Formula; Case; Theory; Remark; Result
reaction MoH(EtCp)2* → Mo(EtCp)2* + H* on Mo(110); -; RPBE//rev-vdW-DF2; -; forward activation barrier from the adsorbed reactant 0.04 eV
one N atom replacing one O atom in a-In₂O₃; O site, d(O–In) = 2.06, 2.13, 2.21, 2.44 Å in the pristine structure; r²SCAN; "a learned potential made the glass; not checked against measurements, and a related check on crystals missed; a single hole may be bound too weakly; one site in one model; in a larger cell the conduction band may take its electrons"; "donor ionization energy (1+/0) 0.21 eV; trap level E_t − E_v (1+/0) 0.71 eV"